Crystal & Space group & System & Functional & Remark & Energy of substitution [eV] \\
\hline
Bi₄SSb₂Te₈ & P1̄ & Ge on the Bi site (next to 2 S and 4 Te), sublattice concentration 1/8 & DFT-LDA & doubtful: it includes the strain energy of another functional's geometry & 0.63 \\
Mg3Zn2CdO6 & P31m & Cu substituting for Zn, 1 in 6 & GGA-PBEsol & - & 2.70 \\
ReTa & Cmmm & Mn on the Re site, sublattice concentration 1/16 & PET-OMat-S (machine-learned potential) & - & 0.43 \\
zinc blende GaSb & F4̄3m & Te on the Sb site, sublattice concentration 1/16 & GGA-PBEsol & doubtful & 0.31 \\